Simulation summary

| Crystal | Symmetry | Functional | Phonon-limited resistivity at 300 K along the best direction in r2SCAN, with any correction for spin-orbit coupling [μΩ cm] |
|---|---|---|---|
| orthorhombic CuDy2S | Cmcm, no. 63 | r2SCAN | 26.80 |